{"compound": "reaction Ru(C2H5)Cp(CO)2* + O* → Ru(C2H5)Cp(CO)* + CO2* on Ru(10-15)", "method": "harmonic transition-state theory on RPBE//rev-vdW-DF2", "remark": "an adsorbate's ring lies on the surface, and has nearly left its metal; a lower path, on which other bonds change too, may exist; a much lower path may exist", "log10 kb (s⁻¹ per site, unit coverages) at 300 °C": -12.2}
{"compound": "elementary step Si₂H₆* → 2 SiH₃* over Ir(111) in the presence of 3.1 coadsorbed acac ligands per nm²", "system": "1.61 nm² cell, acac: acetylacetonate", "method": "harmonic transition-state theory on optB88-vdW//rev-vdW-DF2", "remark": "the same calculation in rev-vdW-DF2 missed its lab check on clean surfaces' barriers; a bond is so stretched that an adsorbate may be little more than its pieces; the layer rearranges into a higher form than its reference, and a lower one may exist; the layer has a lower arrangement that the search missed; the search may have missed a lower arrangement of the layer; the path may rise further; only an estimate, as no saddle converged", "log10 kb (s⁻¹ per site, unit coverages) at 300 °C": -12.2}
{"compound": "surface reaction MoO₂(CH₃)I_ads → MoO₂I_ads + CH₃_ads over Mo(111)", "method": "harmonic transition-state theory on r2SCAN+rVV10//rev-vdW-DF2", "remark": "the same calculation in rev-vdW-DF2 missed its lab check on barriers; a pose with a barely broken bond is lower", "log10 kb (s⁻¹ per site, unit coverages) at 300 °C": 9.4}
{"compound": "cleavage of SiF₄* into SiF₃* and F* on CsCl-structured RuSi(110) with Ru/Si termination and 14.4 preadsorbed Si per nm²", "system": "surface cell area 0.97 nm²", "method": "harmonic transition-state theory on optB88-vdW//rev-vdW-DF2", "remark": "the same calculation in rev-vdW-DF2 missed its lab check on clean surfaces' barriers; the surface itself rearranges", "log10 kb (s⁻¹ per site, unit coverages) at 300 °C": 0.9}
{"compound": "SiH₂Cl₂* → SiHCl₂* + H* on Cl-precovered, Si-terminated Mo₃Si(110) (8.9 Cl/nm²)", "system": "surface cell area 1.35 nm²", "method": "harmonic transition-state theory on rev-vdW-DF2", "remark": "this method missed its lab check on clean surfaces' barriers; the layer rearranges into a higher form than its reference, and a lower one may exist; the barrier may be too low, as DFT didn't follow the whole path", "log10 kb (s⁻¹ per site, unit coverages) at 300 °C": 2.8}
{"compound": "reaction SiH3CH3* → CH3* + SiH3* on Ni/Si-terminated NiSi(111) precovered with 1.9 Me-amd per nm²", "system": "1.54 nm² cell, Me-amd: N,N'-dimethylacetamidinate", "method": "harmonic transition-state theory on RPBE//rev-vdW-DF2", "remark": "the layer rearranges into a higher form than its reference, and a lower one may exist; the barrier may be too high, as the path starts above the reactants' lowest state; the search may have missed a lower arrangement of the layer; only an estimate, as no saddle converged", "log10 kb (s⁻¹ per site, unit coverages) at 300 °C": -17.0}
{"compound": "reaction Al(CH3)2(Cp)* → Al(CH3)2* + (Cp)* on Al-terminated NiAl(100)", "method": "harmonic transition-state theory on r2SCAN+rVV10//rev-vdW-DF2", "remark": "the same calculation in rev-vdW-DF2 missed its lab check on barriers; no saddle was found on the path", "log10 kb (s⁻¹ per site, unit coverages) at 300 °C": 5.8, "log10 of the probability of reaction per surface impingement from the gas at 300 °C": 0.0}
{"compound": "reaction RhCp(CO)* → Rh(Cp)* + CO* on Rh(100)", "method": "harmonic transition-state theory on RPBE//rev-vdW-DF2", "log10 kb (s⁻¹ per site, unit coverages) at 300 °C": 4.5}
{"compound": "reaction Hf(cyclo[CCHCHCHCH])(CH3)2(Cp)* → Hf(CH3)2(Cp)* + cyclo[CCHCHCHCH]* on Si-terminated HfSi(210) (axes b < c < a)", "method": "harmonic transition-state theory on optB88-vdW//rev-vdW-DF2", "remark": "the same calculation in rev-vdW-DF2 missed its lab check on barriers", "log10 kb (s⁻¹ per site, unit coverages) at 300 °C": -0.7}
{"compound": "dissociation of adsorbed SiH₂I₂ into adsorbed SiH₂I and adsorbed I on the Si-terminated (011) surface of PtSi (b < a < c setting) precovered with 5.1 F per nm²", "system": "surface cell area 1.58 nm²", "method": "harmonic transition-state theory on r2SCAN+rVV10//rev-vdW-DF2", "remark": "the same calculation in rev-vdW-DF2 missed its lab check on clean surfaces' barriers; the barrier may be too high, as the path starts above the reactants' lowest state; the surface itself rearranges; the layer rearranges into a higher form than its reference, and a lower one may exist", "log10 kb (s⁻¹ per site, unit coverages) at 300 °C": 3.1, "log10 of the reactive sticking coefficient at 300 °C, neglecting site blocking by the layer": -10.1}